DFT results

r²SCAN predicts that Hf4Ti2In3 in C2/m has a magnetic moment of 0.00 Bohr magnetons per atom.
r²SCAN predicts that monoclinic Ga6 Sc5 Ti1 in C2/m, No. 12 has a magnetic moment of 0.00 Bohr magnetons per atom.